Formula  Space group  Method  Computed band gap [eV]  observed
AlPd2Hf  P6_3/mmc  MS-B86bl  0.0  AlPd2Hf (L2_1, Fm-3m): band gap 0 eV (a metal, no gap)